Simulation summary

At the r2SCAN+SOC level, a (010)-oriented surface of HfAu$_5$ in Cmmm (t$_{film}$ = 18.1 Å) (remark: doubtful: it includes the strain energy of another functional's geometry) shows a surface energy of 1.06 J m-2. At the HSE level, a (110)-oriented surface of Hf$_5$Rh$_4$Cu in P4/mmm (t$_{film}$ = 6.9 Å) (remark: doubtful: it includes the strain energy of another functional's geometry) shows a surface energy of 1.56 J m-2. At the r²SCAN level, a (010)-oriented surface of MgY$_3$Pd$_2$CuAl$_2$ in Amm2 (t$_{film}$ = 6.2 Å) shows a surface energy of 1.47 J m-2. According to HSE, a (110)-oriented surface of half-Heusler HfRuSb (t$_{film}$ = 17.7 Å) (remark: doubtful: it includes the strain energy of another functional's geometry) has a surface energy of 1.51 J m-2. According to r²SCAN, the (110) surface of MgTaRu2 in Fm-3m (6.6 Å film) has a surface energy of 2.43 J m-2. At the PET-MAD-S 1.6 (machine-learned potential) level, a (11$\bar{2}$0)-oriented surface of Ba$_2$Pd$_6$GaAs in R$\bar{3}$m (t$_{film}$ = 9.9 Å) shows a surface energy of 0.96 J m-2. At the LDA level, the (100) surface of Hg2As3Br in C2/c (8.0 Å film) (remark: doubtful: it includes the strain energy of another functional's geometry) shows a surface energy of 0.41 J m-2. At the MACE-MPA-0 (machine-learned potential) level, a (100)-oriented surface of ZnO in Pnma (t$_{film}$ = 14.2 Å) shows a surface energy of 0.65 J m-2. At the PET-OMat-S (machine-learned potential) level, a (110)-oriented surface of RuIr$_5$ in P4/mmm (t$_{film}$ = 3.8 Å) shows a surface energy of 2.86 J m-2. According to HSE, a (0001)-oriented surface of UPt$_3$ in P6$_3$/mmc (t$_{film}$ = 5.0 Å) (remark: doubtful: it includes the strain energy of another functional's geometry) has a surface energy of 1.19 J m-2. According to r²SCAN, a (11$\bar{2}$0)-oriented surface of Mg$_4$Pt$_2$InAl in P$\bar{6}$m2 (t$_{film}$ = 4.5 Å) has a surface energy of 1.02 J m-2. According to r2SCAN+rVV10, the (001) surface of Nb2O2F3 in C2/c (8.1 Å film) has a surface energy of 1.32 J m-2. According to LDA, a (100)-oriented surface of BeZnSn$_2$As$_4$ in I$\bar{4}$ (t$_{film}$ = 5.7 Å) (remark: doubtful: it includes the strain energy of another functional's geometry) has a surface energy of 0.93 J m-2. According to PET-OMat-S (machine-learned potential), a (11$\bar{2}$0)-oriented surface of Pt$_2$PdNi$_3$ in P3m1 (t$_{film}$ = 8.0 Å) has a surface energy of 2.05 J m-2. According to r2SCAN+SOC, a (001)-oriented surface of Ca$_2$BiF in P2$_1$/c (t$_{film}$ = 13.8 Å) (remark: doubtful: it includes the strain energy of another functional's geometry) has a surface energy of 0.44 J m-2. According to vdW-DF-cx, a (100)-oriented surface of YCu$_4$Zn$_2$ in I4/mmm (t$_{film}$ = 15.9 Å) (remark: doubtful: it includes the strain energy of another functional's geometry) has a surface energy of 2.00 J m-2.